Computed values

HSE06+D3 run on elemental sulfur (space group Cmcm), at 4.5 GPa finished: calculated smallest direct gap = 1.552 eV
DFT (PBEsol) run on Cs2PdF3Br (space group Amm2), -2.25% biaxial strain in the (001) plane, other dimensions held finished: calculated band gap = 1.54 eV
DFT (PBEsol) run on PdAuAg2Sn6 (space group P2), -0.8% uniaxial strain along [100] finished: volume = 22.7 Å³/atom
LAK run on K2In (space group P6/mmm) finished: density of states within about 0.2 eV of the Fermi level = 0.642 states/eV per atom, mean Fermi velocity = 3.914 10⁵ m/s
DFT (PBEsol) run on TlAuS₂ (space group Cmcm) (remark: doubtful: it relaxed to a cell whose proportions differ from the given one's by over 8%) finished: calculated smallest direct gap = 0.568 eV
MVS run on PtPd₂Cu (space group P4/mmm) finished: calculated band gap = 0.00 eV
DFT (r2SCAN) run on RhAl2 (space group Fm-3m) finished: density of states within about 0.2 eV of the Fermi level = 0.453 states/eV per atom, mean Fermi velocity = 8.431 10⁵ m/s, shear modulus (Hill average) = 40.54 GPa, Young's modulus (Hill average) = 110.6 GPa, elastic constant C11 = 185.9 GPa, elastic constant C12 = 110.6 GPa
DFT (LDA) run on Ga₅N₂P₂Sb (space group I-4m2) (remark: doubtful) finished: density of states within about 0.2 eV of the Fermi level = 0.110 states/eV per atom